According to DFT-PBEsol, Sc₂MnCuSi₄ (Amm2) ((001) plane strained biaxially by +1.2%) has a cell volume per atom of 14.4 Å³ per atom.
According to BEEF-vdW, Ta₆V₂Pd (Immm) (ε_[010] = +1%, uniaxial) has a cell volume per atom of 17.0 Å³ per atom.
At the r2SCAN-L level, Mg3Y4Ga (P4/mmm) shows a cell volume per atom of 25.8 Å³ per atom.
According to DFT-r2SCAN, In₄BaAs₂ (R3̄m) has a cell volume per atom of 27.9 Å³ per atom.